amorphous Ge40Si20S40 by r2SCAN+D3 (remark: a learned potential made the glass) => formation energy E$_f$ -0.169 eV per atom
S$_{41.3}$Sb$_{24}$Se$_{23.2}$Ge$_{11.5}$ glass by r2SCAN+D3 (remark: a learned potential made the glass) => formation energy E$_f$ -0.209 eV per atom
S$_{66}$Ge$_{34}$ glass by r2SCAN+D3 (remark: a learned potential made the glass) => formation energy E$_f$ -0.267 eV per atom
Si$_{0.93}$Mg$_{0.07}$O$_x$N$_y$ glass (N/(N+O) = 0.16) by r2SCAN (remark: a learned potential made the glass) => formation energy E$_f$ -2.547 eV per atom
S$_{62}$Si$_{20}$Ge$_{18}$ glass by r2SCAN+D3 (remark: a learned potential made the glass) => formation energy E$_f$ -0.481 eV per atom
amorphous Si49.5Al40.5Y10 oxide by r2SCAN (remark: a learned potential made the glass) => formation energy E$_f$ -3.072 eV per atom
Se$_{38.7}$S$_{25.8}$As$_{24}$Ge$_{11.5}$ glass by r2SCAN+D3 (remark: a learned potential made the glass) => formation energy E$_f$ -0.112 eV per atom
S$_{51}$Ge$_{25}$Sb$_{24}$ glass by r2SCAN+D3 (remark: a learned potential made the glass) => formation energy E$_f$ -0.168 eV per atom
Al$_2$O$_3$-La$_2$O$_3$-Ta$_2$O$_5$ glass (36 mol% La$_2$O$_3$ and 28 mol% Ta$_2$O$_5$, balance Al$_2$O$_3$) by r2SCAN (remark: a learned potential made the glass) => formation energy E$_f$ -3.327 eV per atom
Se$_{51.5}$As$_{24}$Sb$_{13}$Ge$_{11.5}$ glass by r2SCAN+D3 (remark: a learned potential made the glass) => formation energy E$_f$ -0.0908 eV per atom
amorphous Sb22Ge9Ga7S62 by r2SCAN+D3 (remark: a learned potential made the glass) => formation energy E$_f$ -0.334 eV per atom
Se$_{36.8}$Te$_{27.7}$As$_{24}$Si$_{11.5}$ glass by r2SCAN+D3 (remark: a learned potential made the glass) => formation energy E$_f$ -0.0749 eV per atom